Computed values

HSE06 on r2SCAN geometries run on a-InGaZnO4 obtained at a quenching rate of 3 K ps⁻¹, O atom (bonded to 1 Ga and 2 Zn; 3.91 Å from the defect) at an O vacancy (charge +2; the missing O was bonded to 1 In, 1 Ga and 1 Zn; nearest metals Zn at 2.3 Å, Zn at 2.8 Å, Ga at 3.0 Å, Ga at 3.0 Å and In at 3.2 Å) (remark: such values missed their lab check; a learned potential made the glass) finished: oxygen-17 quadrupolar coupling C_Q = 4.20 MHz